According to r²SCAN, Y2NbIr4Ge3 in P-4m2 has a ⟨ε2^inter⟩ (800–2500 nm) of 25.
According to r²SCAN, intermetallic Ta14WSn in Cmmm has an interband ε2 at 0.5 eV of 101, an interband ε2 at 0.75 eV of 55, an interband ε2 at 1 eV of 39, an interband ε2 at 1.25 eV of 28, an interband ε2 at 1.5 eV of 23 and an interband ε2 at 2 eV of 17.
At the r2SCAN+U level, Mn2CrO4 in C2/c shows a splitting between the top valence band and the next same-spin band of 0.44 eV.
According to r2SCAN shifted to the HSE06 gap, the copper cadmium gallium sulfide CuCdGaS3 in Cm has a refractive index in the long-wavelength limit of 2.52, an ion-clamped dielectric constant of 6.35, a refractive index at 589 nm of 2.72, a static electronic birefringence of 0.068, a birefringence (λ = 589 nm) of 0.252 and a photon energy at which the direct absorption coefficient reaches 1 μm⁻¹ of 1.53 eV.